DFT results

Q: What does r2SCAN+rVV10 give for Na2Ag3Br8 (C2/m, no. 12)?
A: The magnetic moment is 0.1 μ_B/atom.